Computed values

Within ωB97X-D3(BJ), the initial complex formed between Ga(CH3O)(CH3)2 and CH3OH in the gas phase before protolytic cleavage to Ga(CH3O)2(CH3) and CH4 (in the singlet electronic state) is found to have an entropy relative to the separated reactants at 298 K and 1 bar of -157.4 J/(mol K) and a Hirshfeld partial charge summed over the first reactant's atoms of -0.16 e. An O atom (neighbours Ga at 1.84 Å (which has 4 O), Ga at 1.92 Å (4 O), Ga at 1.95 Å (4 O)) in amorphous Ga2O3 (defect-free cell from quench 7, reconstructed into a lower-energy geometry, 1 eV spectral smearing, energy scale anchored to the experimental peak of ZnO) was studied in LAK with a full core hole on r2SCAN geometries (remark: such values missed their lab check; a learned potential made the glass), where its E_onset (O K-edge, σ = 0.25 Mb) equals 533.07 eV, its center of mass of the O K-edge XAS spectrum between 528 and 548 eV equals 538.78 eV, its O K-edge XAS peak position (1st of 2 peaks) equals 534.3 eV and its E_peak (O K-edge XAS, 2nd of 2 peaks) equals 542.0 eV. Within r2SCAN, Ag3Sn [#59] (D0a, axes ordered b < c < a, shear system (010)[001] with the remaining five stress components relaxed) is found to have a τ_true at shear strain γ = 12.2% of 2.16 GPa and a τ_true at shear strain γ = 14% of 2.00 GPa. Within LAK on r2SCAN geometries, an O atom (bonded to 3 In and 1 Zn; 3.42 Å from the defect) at interstitial H (charge +1; as a hydroxyl; nearest metals Zn at 2.4 Å, In at 2.6 Å, In at 2.7 Å, In at 2.8 Å and Zn at 2.8 Å) in amorphous In-Zn oxide (In:Zn = 5:1) (remark: such values missed their lab check; a learned potential made the glass) is found to have an oxygen-17 quadrupolar coupling C_Q of -0.88 MHz. An O atom (bonded to 3 In and 1 Zn; 2.78 Å from the defect) at an O vacancy (charge +2; the missing O was bonded to 3 In and 1 Zn; nearest metals In at 2.3 Å, Zn at 2.4 Å, In at 2.7 Å, In at 2.8 Å and In at 3.0 Å) in amorphous indium-zinc oxide (2:1 In:Zn) was studied in r2SCAN (remark: not checked against measurements; a learned potential made the glass; includes a lasting rearrangement of the glass; without the cell's charged background, about 0.2 eV higher per unit of positive charge; with the core hole its sign may differ), where its initial-state ΔBE(O 1s) vs. the O mean in the defect-free film equals 0.78 eV and its initial-state O 1s core-level binding energy shift relative to the same atom in the defect-free structure equals 0.39 eV. La on Zr's site next to Sr on Hf's site in HfZrO4 [Pc] (polar orthorhombic phase, Hf and Zr in alternate (001) planes, charge 0, spin 1/2, about C1 symmetry, nucleus: O with 2 Zr at 2.14 to 2.20 Å, 1 Hf at 2.23 Å and 1 O at 2.26 Å, with the most spin) was studied in r2SCAN on HSE06 geometries (remark: the defect's images may have set the spin's place; in a test radical the isotropic part was over 25% off the all-electron value), where its ¹⁷O A_iso equals -79.7 MHz and its ¹⁷O anisotropic hfi parameter (A∥ − a)/2 equals -78.3 MHz. Within LAK on r2SCAN geometries, an In atom (bonded to 4 O; to 5 O without the defect; 2.40 Å from the defect) at an O vacancy holding one H (charge -1; as H on metal; the missing O was bonded to 1 In and 2 Zn; nearest metals Zn at 1.8 Å, In at 2.4 Å, Zn at 2.4 Å, In at 3.4 Å and Zn at 3.7 Å) in amorphous indium-zinc oxide (1:1 In:Zn) (remark: such values missed their lab check, which had only other elements; a learned potential made the glass; it may ionize in a larger cell; metals trap two of the electrons, and in HSE06 such forms are almost never as stable as charge +1) is found to have a C_Q (e²qQ/h) of ¹¹⁵In of 302 MHz. Within rev-vdW-DF2, the band of the C-H stretch of CH3 bonded to N (the highest in wavenumber of 3 such; 3 modes per cell) at the reacting site after the step Ti(NMe2)4 → Ti(NMe2)3* + NMe2* on (2×2)-O/Ru(0001), 0.25 ML in hcp hollow sites (1.0 nm² supercell) (remark: not checked against measurements; the product may have lower forms) is found to have an out-of-plane IR intensity per cell of 55 km/mol. An aluminum-on-lead substitution in rocksalt lead sulfide was studied in HSE06, where its nearest-neighbour distance d_NN of Al (neighbour: S), charge +1 equals 2.28 Å and its off-center displacement of Al (charge state +1) equals 0.66 Å. Within a mean-field microkinetic model on rev-vdW-DF2 (worse than guessing on published processes), the thermal ALD cycle MoF5 → purge → SiH3CH3 → purge for Mo5Si3 on the Si-terminated (110) surface of Mo5Si3 (doses: 10 Pa for 2 s then 100 Pa for 10 s, with 5 s purges) (remark: this model missed its lab check; growth from the precursor alone may be false; saturation is unsure, as dense layers rebuild the surface; no growth of Mo5Si3, with solid C favoured; that may be false, as this functional puts deposition too far uphill; not yet steady) is found to have a net areal density of Mo atoms added per cycle at 200 °C of 0.00 atoms/nm² and a net areal density of Si atoms added per cycle at 200 °C of 0.022 atoms/nm². In on P's site in zinc-blende InP [F-43m] (charge 0, spin 1, about C3v symmetry, nucleus: In with 3 P at 2.56 to 2.57 Å and 1 In at 2.65 Å, 2.65 Å from the atom with the most spin) was studied in PBEsol on HSE06 geometries (remark: the isotropic part lacks core polarization), where its A_iso(¹¹⁵In) equals -87.7 MHz and its b(¹¹⁵In) (A∥ = a + 2b) equals -0.57 MHz. An O atom (neighbours Ga at 1.84 Å (which has 4 O), Ga at 1.84 Å (4 O), In at 2.16 Å (6 O); 3.86 Å from the defect) at an O vacancy (charge 0; the missing O was bonded to 1 In and 2 Ga; nearest metals Ga at 1.4 Å, In at 1.9 Å, Ga at 2.2 Å, In at 3.6 Å and Ga at 3.7 Å) in amorphous indium-gallium oxide (1:1 In:Ga) was studied in LAK with a full core hole on r2SCAN geometries (remark: such values missed their lab check; a learned potential made the glass), where its E_onset(with defect) − E_onset(without defect) for the same atom's O K-edge absorption equals 0.43 eV and its O K-edge absorption centroid shift relative to the same atom without the defect equals 0.12 eV. Within harmonic transition-state theory on RPBE//rev-vdW-DF2, SiH(CH3)3* dissociation into Si(CH3)3* + H* on the Mo(110) surface at an acac coverage of 2.3 nm⁻² (1.75 nm² cell, acac: acetylacetonate) (remark: the layer has a lower arrangement that the search missed; may be too fast, as any rise to the separated fragments isn't counted; the reactant is unbound in this method, so this means little) is found to have a log₁₀ of the forward rate constant k_f (s⁻¹) at 200 °C of -5.2, a log₁₀ of the forward rate constant k_f (s⁻¹) at 300 °C of -2.5 and a log₁₀ of the forward rate constant k_f (s⁻¹) at 400 °C of -0.6. An O atom (bonded to 1 In and 2 Ga; to 2 In and 2 Ga without the defect; 3.27 Å from the defect) at an O vacancy holding one H (charge -1; as H on metal; the missing O was bonded to 1 In and 2 Ga; nearest metals Ga at 1.8 Å, In at 2.1 Å, Ga at 2.4 Å, In at 3.0 Å and Ga at 3.6 Å) in amorphous indium-gallium oxide (1:2 In:Ga) was studied in r2SCAN (remark: not checked against measurements; a learned potential made the glass; it may ionize in a larger cell; metals trap two of the electrons, and in HSE06 such forms are almost never as stable as charge +1; without the cell's charged background, about 0.2 eV higher per unit of positive charge; with the core hole its sign may differ), where its initial-state ΔBE(O 1s) vs. the O mean in the defect-free film equals 0.21 eV and its initial-state O 1s core-level binding energy shift relative to the same atom in the defect-free structure equals -0.35 eV. F_O in amorphous In-Ga-Zn-O (In:Ga:Zn = 1:4:1) (O site, originally CN = 3 with r(O–Ga) = 1.81, 1.93, 1.94 Å, E_C − E_F = 0, w.r.t. ½F2 and ½O2) was studied in DD-PBE0 (remark: a learned potential made the glass; not checked against measurements; one site in one model), where its formation energy of the defect in the +1 charge state equals 0.17 eV. Within r2SCAN+rVV10, the band of the symmetric Si-C stretch of CH3 bonded to Si (mixed with the motion of the slab's own bonds; symmetric Si-O stretch of O bonded to two Si; one mode per cell) at the reacting site after the step O-H* + SiMe3(OEt) → O-SiMe2(OEt)* + CH4 on (101)-oriented alpha-cristobalite SiO2 with 4.9 Q3 Si-OH surface sites per nm² (1.6 nm² supercell) (remark: not checked against measurements; the product may have lower forms; less sure, as it couples to atoms that were held) is found to have an out-of-plane IR intensity per cell of 6.7 km/mol.